With revPBE+SOC, we obtain for rhombohedral silver tin diselenide (No. 166) an electronic density of states near the Fermi level (within about 0.4 eV) of 0.260 states/eV per atom. Calculations on Zr4CN3 (Pm-3m) with LDA (remark: doubtful) yield an electronic density of states near the Fermi level (within about 0.4 eV) of 0.297 states/eV per atom. Calculations on a H_{i}^{0} center in tetragonal Si2GeC (No. 115) (32-atom cell) with PBE yield an electronic density of states near the Fermi level (within about 0.4 eV) of 0.214 states/eV per atom. Calculations on a Mn_{Ge} center (next to 1 Ge and 3 Sn) in trigonal ordered Ge0.75Sn0.25 (No. 156) (1 in 27) with AM05 yield an electronic density of states near the Fermi level (within about 0.4 eV) of 0.149 states/eV per atom, an electron spin polarization in an energy window around E_F of 5.16 %, a net μ_spin per cell of 3.376 μB and a maximum local spin moment of 3.314 μB. Calculations on a Mg_{Li} center in hexagonal Li3Ag (No. 194) (1 in 18) with optB88-vdW yield an electronic density of states near the Fermi level (within about 0.4 eV) of 0.328 states/eV per atom. Calculations on a Bi_{Sn} center in rhombohedral ordered Si0.5Ge0.25Sn0.25 (No. 160) (1 in 7) with PBE yield an electronic density of states near the Fermi level (within about 0.4 eV) of 0.185 states/eV per atom. Calculations on B2 MnPd (No. 221) with PBEsol yield an electronic density of states near the Fermi level (within about 0.4 eV) of 0.578 states/eV per atom and a maximum local spin moment of 3.770 μB. In the lab, MnPd (CuAuI type, P4/mmm) shows an ordered moment of 4.4 μB (for Mn, 298 K, neutron diffraction). Calculations on a Bi_{Ta} center in trigonal TaMoS3Te (No. 156) (1 in 4) with PBEsol yield an electronic density of states near the Fermi level (within about 0.4 eV) of 0.233 states/eV per atom. With PBE, we obtain for a Nb_{Ta} center in trigonal TaWS3Se (No. 156) (1 in 4) an electronic density of states near the Fermi level (within about 0.4 eV) of 0.347 states/eV per atom. With LDA, we obtain for C11b niobium disilicide (No. 139) an electronic density of states near the Fermi level (within about 0.4 eV) of 0.344 states/eV per atom. Calculations on an Al_{B} center (next to 2 B, 2 Co, 3 Fe and 2 Ni) in monoclinic Fe2CoNiB4 (No. 6) (25% Al) with PW91 yield an electronic density of states near the Fermi level (within about 0.4 eV) of 0.586 states/eV per atom, an electron spin polarization in an energy window around E_F of -28.92 %, a net μ_spin per cell of 2.203 μB and a maximum local spin moment of 1.274 μB. With LDA, we obtain for cubic manganese monosulfide (No. 225) an electronic density of states near the Fermi level (within about 0.4 eV) of 0.842 states/eV per atom, an electron spin polarization in an energy window around E_F of -33.49 % and a maximum local spin moment of 3.185 μB. Experimentally, MnS (α, Fm-3m) has an ordered moment of 5 μB (for Mn, low temperature, neutron diffraction). Calculations on orthorhombic tungsten telluride with rev-vdW-DF2 yield an electronic density of states near the Fermi level (within about 0.4 eV) of 0.272 states/eV per atom. Calculations on TaSiC2 (P3m1) with PBE yield an electronic density of states near the Fermi level (within about 0.4 eV) of 0.257 states/eV per atom. Calculations on a Va_{Al}^{0} center in tetragonal Ni6TlAlN2 (No. 123) (40-atom cell) with PBEsol yield an electronic density of states near the Fermi level (within about 0.4 eV) of 0.607 states/eV per atom. With r2SCAN+SOC, we obtain for a Sb_{Sn} center (site 1 of 2) in orthorhombic Sn2WMoS8 (No. 25) (1 in 4) an electronic density of states near the Fermi level (within about 0.4 eV) of 0.295 states/eV per atom. With r2SCAN, we obtain for hexagonal Mg6AlSn (No. 187) an electronic density of states near the Fermi level (within about 0.4 eV) of 0.387 states/eV per atom. Calculations on hexagonal CrTaC2 (No. 174) with LDA (VWN) yield an electronic density of states near the Fermi level (within about 0.4 eV) of 0.467 states/eV per atom. With PBEsol, we obtain for InGaAl2Sb4 (P222) an electronic density of states near the Fermi level (within about 0.4 eV) of 0.385 states/eV per atom. With SCAN, we obtain for a neutral Te vacancy (site 2 of 2) in Sn2SSeTe2 (P3m1) (24-atom cell) an electronic density of states near the Fermi level (within about 0.4 eV) of 0.354 states/eV per atom. With PBE, we obtain for monoclinic HfWO5 (No. 6) (under +2% of biaxial strain in the (100) plane (on the ordered crystal's own axes)) (remark: doubtful: the average over energy may be far from the value at the Fermi level itself, and can even change the other way) an electronic density of states near the Fermi level (within about 0.4 eV) of 0.067 states/eV per atom. Calculations on P substituting for S in ZrSSe (P63mc) (1 in 8) with GFN1-xTB (tight binding) (remark: doubtful: it relaxed to a cell whose proportions differ from the given one's by over 8%) yield an electronic density of states near the Fermi level (within about 0.4 eV) of 0.575 states/eV per atom. Calculations on hexagonal TaVN2 (No. 174) with RPBE yield an electronic density of states near the Fermi level (within about 0.4 eV) of 0.249 states/eV per atom. Calculations on trigonal Ge2InSbTe5 (No. 156) with PBE yield an electronic density of states near the Fermi level (within about 0.4 eV) of 0.330 states/eV per atom. With r2SCAN, we obtain for a Va_{Ni}^{0} center (next to 4 Co and 8 Ni) in tetragonal FeCoNi6 (No. 123) (32-atom cell) an electronic density of states near the Fermi level (within about 0.4 eV) of 0.840 states/eV per atom, an electron spin polarization in an energy window around E_F of -67.57 %, a net μ_spin per cell of 36.88 μB and a maximum local spin moment of 3.128 μB. Calculations on a Sc_{Sn} center in trigonal ordered Sn0.25Si0.25Ge0.5 (No. 156) (1 in 9) with LDA yield an electronic density of states near the Fermi level (within about 0.4 eV) of 0.138 states/eV per atom. Calculations on a P_{S} center (site 3 of 4) in monoclinic WMo3S4Te4 (No. 6) (25% P) with r2SCAN (remark: doubtful: the average over energy may be far from the value at the Fermi level itself, and can even change the other way) yield an electronic density of states near the Fermi level (within about 0.4 eV) of 0.300 states/eV per atom. With WC, we obtain for InB2P2As (I-4m2) an electronic density of states near the Fermi level (within about 0.4 eV) of 0.062 states/eV per atom. With LDA, we obtain for a neutral Mg vacancy (site 2 of 3) in LiMg7 (P-6m2) (under +0.5% of biaxial strain in the (0001) plane, 48-atom cell) an electronic density of states near the Fermi level (within about 0.4 eV) of 0.408 states/eV per atom. Calculations on Co3Cu (P-6m2) with PBEsol yield an electronic density of states near the Fermi level (within about 0.4 eV) of 0.957 states/eV per atom, an electron spin polarization in an energy window around E_F of -53.88 % and a maximum local spin moment of 1.605 μB. With PBE, we obtain for a B_{O} center in spinel LiTi2O4 (12.5% B) an electronic density of states near the Fermi level (within about 0.4 eV) of 0.328 states/eV per atom. Calculations on a Ti_{Sc} center in MgCu2-type ScAl2 (1 in 8) with rSCAN yield an electronic density of states near the Fermi level (within about 0.4 eV) of 0.497 states/eV per atom.